Computed values

DFT-LDA run on perovskite compound NaNbO₃, stress-free R3c crystal, a ≤ b ≤ c along the pseudocubic cell edges (remark: the same calculation in r2SCAN+rVV10 missed its lab check; functionals give different space groups; the cell is polar, so this may be a frozen ferroelectric's response) finished: soft-mode frequency along the a axis = 95 cm⁻¹, soft-mode wavenumber along b = 95 cm⁻¹, soft-mode frequency along the c axis = 95 cm⁻¹, soft-mode share of the a-axis lattice permittivity = 0.30, b-axis soft-mode contribution normalized to the b-axis ionic dielectric constant = 0.23, soft-mode dielectric strength normalised to the sum over all polar phonons (E ∥ c) = 0.23
DFT-LDA run on anatase TiO2 with 2 Ga for Ti and 1 Mo for Ti in 16 formula units, lowest arrangement found, stress-free, space group P-4m2, the ideal anatase cell's axes a ≤ b (remark: the same calculation in r2SCAN+rVV10 missed its lab check) finished: soft-mode frequency along the a axis = 253 cm⁻¹, soft-mode wavenumber along b = 253 cm⁻¹, soft-mode frequency along the c axis = 334 cm⁻¹, soft-mode share of the a-axis lattice permittivity = 0.47, b-axis soft-mode contribution normalized to the b-axis ionic dielectric constant = 0.47, soft-mode dielectric strength normalised to the sum over all polar phonons (E ∥ c) = 0.45
DFT (PBEsol) run on rutile TiO2, (001) film strained 50% of the way to the lattice of WO2, space group I-4, the ideal rutile cell's axes a ≤ b (remark: the same calculation in r2SCAN+rVV10 missed its lab check; r2SCAN+rVV10 missed a lab check of how strain shifts anatase's soft mode; undoped rutile TiO2 comes out much too soft) finished: soft-mode frequency along the a axis = 116 cm⁻¹, soft-mode wavenumber along b = 116 cm⁻¹, soft-mode frequency along the c axis = 136 cm⁻¹, soft-mode share of the a-axis lattice permittivity = 0.55, b-axis soft-mode contribution normalized to the b-axis ionic dielectric constant = 0.55, soft-mode dielectric strength normalised to the sum over all polar phonons (E ∥ c) = 0.21
DFT-LDA run on Lu-doped rutile TiO₂ with 2 Lu replacing Ti and 1 O vacancy per 12 formula units, most stable configuration found, fully relaxed, Pm symmetry, ideal rutile axes, a ≤ b (remark: the same calculation in r2SCAN+rVV10 missed its lab check; the rutile cell can't hold a distortion that may lower it; the cell is polar, so this may be a frozen ferroelectric's response; undoped rutile TiO2 comes out much too soft) finished: soft-mode frequency along the a axis = 23 cm⁻¹, soft-mode wavenumber along b = 23 cm⁻¹, soft-mode frequency along the c axis = 87 cm⁻¹, soft-mode share of the a-axis lattice permittivity = 0.12, b-axis soft-mode contribution normalized to the b-axis ionic dielectric constant = 0.12, soft-mode dielectric strength normalised to the sum over all polar phonons (E ∥ c) = 0.20
r²SCAN+rVV10 run on perovskite compound BaSnO₃, (001) film at 0% biaxial strain, space group Pm-3m, pseudocubic axes a ≤ b (remark: this method missed its lab check; r2SCAN+rVV10 missed a lab check of how strain shifts anatase's soft mode) finished: soft-mode frequency along the a axis = 135 cm⁻¹, soft-mode wavenumber along b = 135 cm⁻¹, soft-mode frequency along the c axis = 135 cm⁻¹, soft-mode share of the a-axis lattice permittivity = 0.33, b-axis soft-mode contribution normalized to the b-axis ionic dielectric constant = 0.33, soft-mode dielectric strength normalised to the sum over all polar phonons (E ∥ c) = 0.33
DFT (PBEsol) run on perovskite compound BaTiO₃, coherently strained (001) film, biaxial ε_∥ = 0%, R3m symmetry, referred to pseudocubic axes with b ≥ a (remark: the same calculation in r2SCAN+rVV10 missed its lab check; the cell is polar, so this may be a frozen ferroelectric's response; r2SCAN+rVV10 missed a lab check of how strain shifts anatase's soft mode) finished: soft-mode frequency along the a axis = 163 cm⁻¹, soft-mode wavenumber along b = 163 cm⁻¹, soft-mode frequency along the c axis = 165 cm⁻¹, soft-mode share of the a-axis lattice permittivity = 0.20, b-axis soft-mode contribution normalized to the b-axis ionic dielectric constant = 0.20, soft-mode dielectric strength normalised to the sum over all polar phonons (E ∥ c) = 0.27
DFT-LDA run on rutile TiO2 with 1 Mg for Ti and 1 O vacancy in 8 formula units, lowest arrangement found, (101) film clamped to the lattice of RuO2, space group P1, the ideal rutile cell's axes (remark: the same calculation in r2SCAN+rVV10 missed its lab check; for one orientation of the dopants; r2SCAN+rVV10 missed a lab check of how strain shifts anatase's soft mode; undoped rutile TiO2 comes out much too soft) finished: soft-mode frequency along the a axis = 91 cm⁻¹, soft-mode wavenumber along b = 91 cm⁻¹, soft-mode frequency along the c axis = 131 cm⁻¹, soft-mode share of the a-axis lattice permittivity = 0.13, b-axis soft-mode contribution normalized to the b-axis ionic dielectric constant = 0.10, soft-mode dielectric strength normalised to the sum over all polar phonons (E ∥ c) = 0.50
r²SCAN+rVV10 run on anatase-phase TiO₂ in which tin replaces 1 of the titanium atoms in 8 formula units, (101) film at +2% biaxial strain, space group Cm, the ideal anatase cell's axes (remark: this method missed its lab check; r2SCAN+rVV10 missed a lab check of how strain shifts anatase's soft mode) finished: soft-mode frequency along the a axis = 266 cm⁻¹, soft-mode wavenumber along b = 74 cm⁻¹, soft-mode frequency along the c axis = 294 cm⁻¹, soft-mode share of the a-axis lattice permittivity = 0.55, b-axis soft-mode contribution normalized to the b-axis ionic dielectric constant = 0.30, soft-mode dielectric strength normalised to the sum over all polar phonons (E ∥ c) = 0.20
DFT-LDA run on rock-salt MgO with 8 Ca for Mg in 16 formula units, one quasi-random cell, stress-free, space group P1, pseudocubic axes a ≤ b ≤ c (remark: the same calculation in r2SCAN+rVV10 missed its lab check) finished: soft-mode frequency along the a axis = 90 cm⁻¹, soft-mode wavenumber along b = 125 cm⁻¹, soft-mode frequency along the c axis = 90 cm⁻¹, soft-mode share of the a-axis lattice permittivity = 0.35, b-axis soft-mode contribution normalized to the b-axis ionic dielectric constant = 0.31, soft-mode dielectric strength normalised to the sum over all polar phonons (E ∥ c) = 0.19
r²SCAN+rVV10 run on Ruddlesden-Popper-type Ba₃Ti₂O₇, stress-free, space group Fmm2, the ideal Ruddlesden-Popper cell's axes a ≤ b (remark: this method missed its lab check; functionals disagree on how polar it is; the cell is polar, so this may be a frozen ferroelectric's response) finished: soft-mode frequency along the a axis = 162 cm⁻¹, soft-mode wavenumber along b = 162 cm⁻¹, soft-mode frequency along the c axis = 140 cm⁻¹, soft-mode share of the a-axis lattice permittivity = 0.48, b-axis soft-mode contribution normalized to the b-axis ionic dielectric constant = 0.48, soft-mode dielectric strength normalised to the sum over all polar phonons (E ∥ c) = 0.12
DFT-LDA run on anatase-type TiO₂ doped with 1 Ti-site In and 1 O-site F per 8 formula units, lowest arrangement found, stress-free, space group Cmm2, the ideal anatase cell's axes a ≤ b (remark: the same calculation in r2SCAN+rVV10 missed its lab check) finished: soft-mode frequency along the a axis = 256 cm⁻¹, soft-mode wavenumber along b = 125 cm⁻¹, soft-mode frequency along the c axis = 348 cm⁻¹, soft-mode share of the a-axis lattice permittivity = 0.30, b-axis soft-mode contribution normalized to the b-axis ionic dielectric constant = 0.22, soft-mode dielectric strength normalised to the sum over all polar phonons (E ∥ c) = 0.34
r²SCAN+rVV10 run on rutile TiO2 with 2 Sc for Ti and 1 O vacancy in 8 formula units, lowest arrangement found, (101) film clamped to the lattice of SnO2, space group P1, the ideal rutile cell's axes (remark: this method missed its lab check; r2SCAN+rVV10 missed a lab check of how strain shifts anatase's soft mode; undoped rutile TiO2 comes out much too soft) finished: soft-mode frequency along the a axis = 89 cm⁻¹, soft-mode wavenumber along b = 89 cm⁻¹, soft-mode frequency along the c axis = 256 cm⁻¹, soft-mode share of the a-axis lattice permittivity = 0.11, b-axis soft-mode contribution normalized to the b-axis ionic dielectric constant = 0.11, soft-mode dielectric strength normalised to the sum over all polar phonons (E ∥ c) = 0.38
DFT (PBEsol) run on TiO₂ (rutile), (110) film strained 50% of the way to the lattice of IrO2, space group Cmm2, the ideal rutile cell's axes a ≤ b (remark: the same calculation in r2SCAN+rVV10 missed its lab check; the cell is polar, so this may be a frozen ferroelectric's response; r2SCAN+rVV10 missed a lab check of how strain shifts anatase's soft mode; undoped rutile TiO2 comes out much too soft) finished: soft-mode frequency along the a axis = 146 cm⁻¹, soft-mode wavenumber along b = 146 cm⁻¹, soft-mode frequency along the c axis = 195 cm⁻¹, soft-mode share of the a-axis lattice permittivity = 0.53, b-axis soft-mode contribution normalized to the b-axis ionic dielectric constant = 0.53, soft-mode dielectric strength normalised to the sum over all polar phonons (E ∥ c) = 0.96
r²SCAN+rVV10 run on anatase TiO2 with 1 La for Ti and 1 F for O in 16 formula units, lowest arrangement found, stress-free, space group Pm, the ideal anatase cell's axes a ≤ b (remark: this method missed its lab check; the cell is polar, so this may be a frozen ferroelectric's response) finished: soft-mode frequency along the a axis = 239 cm⁻¹, soft-mode wavenumber along b = 246 cm⁻¹, soft-mode frequency along the c axis = 308 cm⁻¹, soft-mode share of the a-axis lattice permittivity = 0.29, b-axis soft-mode contribution normalized to the b-axis ionic dielectric constant = 0.30, soft-mode dielectric strength normalised to the sum over all polar phonons (E ∥ c) = 0.33
DFT-LDA run on perovskite compound SrTiO₃, (001) film clamped to the lattice of BaSnO3, space group Ima2, pseudocubic axes a ≤ b (remark: the same calculation in r2SCAN+rVV10 missed its lab check; the cell is polar, so this may be a frozen ferroelectric's response; r2SCAN+rVV10 missed a lab check of how strain shifts anatase's soft mode; omits the quantum motion that keeps real SrTiO3 non-polar) finished: soft-mode frequency along the a axis = 89 cm⁻¹, soft-mode wavenumber along b = 89 cm⁻¹, soft-mode frequency along the c axis = 72 cm⁻¹, soft-mode share of the a-axis lattice permittivity = 0.25, b-axis soft-mode contribution normalized to the b-axis ionic dielectric constant = 0.25, soft-mode dielectric strength normalised to the sum over all polar phonons (E ∥ c) = 0.18
DFT-LDA run on Ruddlesden-Popper phase Sr₃Ti₂O₇ with 2 Pb substituted for Sr in a cell of 2 formula units, lowest arrangement found, stress-free, space group P-1, the ideal Ruddlesden-Popper cell's axes a ≤ b (remark: the same calculation in r2SCAN+rVV10 missed its lab check) finished: soft-mode frequency along the a axis = 116 cm⁻¹, soft-mode wavenumber along b = 141 cm⁻¹, soft-mode frequency along the c axis = 68 cm⁻¹, soft-mode share of the a-axis lattice permittivity = 0.75, b-axis soft-mode contribution normalized to the b-axis ionic dielectric constant = 0.47, soft-mode dielectric strength normalised to the sum over all polar phonons (E ∥ c) = 0.14